{"formula": "reaction 13/2 [Al(N(CH3)2)3]2(g) + 12 Ti(CH3)Cl3(g) → Ti3Al(s) + 12 Al(N(CH3)2)2(CH3)(g) + 9 TiCl4(g) + 15/2 HN(CH3)2(g) + 15/2 CH3NCH2(g)", "xc": "optB88-vdW//rev-vdW-DF2", "remark": "this method missed its lab check, putting depositions too far uphill", "reaction free energy with each gas at 1 bar (400 °C) [eV]": 2.75}
{"formula": "the reaction HfCp2Cl2(g) + 0.541 Si3H8(g) → HfSi(s) + 1.607 CpH(g) + 0.623 SiCl2(g) + 0.9836 C2H4(g) + 0.7541 HCl(g)", "xc": "optB88-vdW//rev-vdW-DF2", "remark": "this method missed its lab check, putting depositions too far uphill", "electronic reaction energy [eV]": 3.47, "reaction free energy with each gas at 1 bar (200 °C) [eV]": 1.82, "reaction free energy with each gas at 1 bar (300 °C) [eV]": 1.47, "reaction free energy with each gas at 1 bar (400 °C) [eV]": 1.12}
{"formula": "MgO (magnesium oxide)", "case": "platinum atom occupying a magnesium lattice site, uncharged, 2 unpaired e⁻", "xc": "r2SCAN + T-matrix", "remark": "not checked against measurements; leaves out scattering by the defect's spin or reorientation", "lowest resonant phonon-scattering frequency (sharp or broad, from the scattering phase shifts) [THz]": 3.4}
{"formula": "adsorbed W 4-mer on clean rutile-type TiO2(110)", "case": "lowest-energy geometry found, no chemical reaction with the support", "xc": "rev-vdW-DF2", "remark": "the same calculation in r2SCAN+rVV10 missed its lab check; rests on an intact structure that is metastable against reacting with the surface; depends on the slab's thickness", "binding energy per atom against isolated adatoms (positive if bound) [eV]": 1.58, "energy to detach one atom as an isolated adatom [eV]": 2.61, "energy to split into adsorbed clusters of 2 and 2 atoms [eV]": 3.16}
{"formula": "uncoated RuAl(110) substrate", "case": "ordered monolayer of the phosphonic acid C7H9O3P (R-PO(OH)2 → RPO3H* + ½ H2, R = benzyl), grafting density 3.99 molecules/nm², 2 per simulation cell", "xc": "rev-vdW-DF2", "remark": "this kind of calculation missed its lab check; r2SCAN+rVV10's magnetism here may be an artefact", "monolayer thickness (from the uncoated surface's top atom to the molecules', not counting H) [Å]": 7.9}
{"formula": "the aqueous oxidation of the Si-H bond of Si(SiH3)(OH)2-H (a cluster model of silicon) by peracetic acid with HF", "case": "3 further explicit waters, etchant at 1 mol/L, its parts already together, multistep oxidation", "xc": "ωB97M-V/SMD//B3LYP-D4", "remark": "this method missed its lab check", "gas-phase electronic part of the Gibbs energy barrier at 25 °C [kJ/mol]": 53.0, "continuum solvation part of the Gibbs energy barrier at 25 °C [kJ/mol]": -12.1, "zero-point part of the Gibbs energy barrier at 25 °C [kJ/mol]": 5.1, "thermal enthalpy part of the Gibbs energy barrier at 25 °C [kJ/mol]": -2.6, "entropic (-TΔS) part of the Gibbs energy barrier at 25 °C [kJ/mol]": 59.2}
{"formula": "monoclinic ZrO2", "sg": "P21/c", "case": "Ga on Zr's site next to Ta on Zr's site, charge +1, spin 1/2, about C1 symmetry", "xc": "r2SCAN on HSE06 geometries", "remark": "a lower, rearranged state exists", "net spin on all the Ga atoms [electrons]": -0.01, "net spin on all the O atoms [electrons]": 1.04, "net spin on all the Ta atoms [electrons]": 0.00, "net spin on all the Zr atoms [electrons]": -0.04}
{"formula": "Si2H6 decomposition (Si2H6* → 2 SiH3*) on Si-terminated tetragonal MoSi2(112) predosed with 6.5 Br per nm²", "case": "1.24 nm² of surface per periodic cell", "xc": "harmonic transition-state theory on RPBE//rev-vdW-DF2", "remark": "the surface itself rearranges; the layer has a lower arrangement that the search missed; DFT didn't follow the whole path; the reactant is unbound in this method, so this means little", "log10 of the forward rate constant in s⁻¹ (200 °C)": -18.4, "log10 of the forward rate constant in s⁻¹ (300 °C)": -13.4, "log10 of the forward rate constant in s⁻¹ (400 °C)": -9.8}
{"formula": "Ru", "sg": "P63/mmc", "case": "randomly placed Sn atoms on Ru sites, 6.2 per 100 lattice sites, atoms at rest, averaged over directions", "xc": "r2SCAN + Kubo-Greenwood on PBEsol geometries", "residual resistivity [μΩ cm]": 53.2, "residual resistivity per defect concentration [μΩ cm per % of sites]": 8.5}
{"formula": "Re (rhenium)", "sg": "P63/mmc", "case": "vacancy-mediated migration of osmium, Re-site substitutional–vacancy pair, vacancy also on the Re site", "xc": "optB86b-vdW on r2SCAN geometries", "remark": "not checked against measurements", "migration barrier (in all three dimensions) [eV]": 2.20, "top of the highest hop in which the guest moves (above the lowest guest-vacancy pair) [eV]": 2.20, "solute-vacancy binding energy (positive if they attract) [eV]": 0.03}
{"formula": "1T-HfSe2 (monolayer, free-standing), defect: Pt adatom", "xc": "HSE06", "remark": "such sites, shapes and spins missed their lab check", "net spin moment (charge +2) [μB]": 2, "distance from the Pt atom to its nearest neighbour, Se (charge +2) [Å]": 2.42, "height of the Pt atom above the sheet's outer atomic plane (charge +2) [Å]": 0.36, "Bader charge of the Pt atom (charge +2) [e]": -0.40, "net spin moment (charge +1) [μB]": 1, "distance from the Pt atom to its nearest neighbour, Se (charge +1) [Å]": 2.41}
{"formula": "uncovered (111) face of aluminum", "case": "band of the antisymmetric C-H stretch of CH3 bonded to Si (6 modes per cell) at the reacting site before the step SiMe3* → SiMe2* + Me* (earlier: SiMe3(NMe2) dissociates at its bond to NMe2), cell covering 1.1 square nanometres", "xc": "r2SCAN+rVV10", "remark": "such values missed their lab check in r2SCAN+rVV10", "harmonic wavenumber of the band's lowest mode [cm-1]": 3059, "harmonic wavenumber of the band's highest mode [cm-1]": 3102}